First-principles data

Within ωB97X-D3(BJ), gaseous Mg(OH)(hfac)⁺ (doublet, cation of: (hexafluoroacetylacetonato)(hydroxo)magnesium) is found to have a minimum Mg–O distance between central atom and ligand of 1.727 Å, a maximum centre-to-ligand Mg–O distance of 2.049 Å, a smallest ∠(O–Mg–O) of 84 degrees and a largest O–Mg–O bond angle of 138 degrees.